Simulation summary

Within r2SCAN, an In atom (with a share of the trapped electrons; neighbours O at 2.16, 2.34 and 2.46 Å; nearest metal Zn at 2.99 Å; 2.49 Å from the defect) at interstitial H (charge -1; as a hydroxyl; nearest metals Ga at 2.4 Å, In at 2.5 Å, In at 2.6 Å, In at 2.8 Å and Ga at 3.0 Å) in amorphous InGaZnO4 of low density (4.75 g/cm³) (remark: a learned potential made the glass; it may ionize in a larger cell; metals trap two of the electrons, and in HSE06 such forms are almost never as stable as charge +1) is found to have a Δns in the atomic sphere relative to the same atom without the defect of 0.35.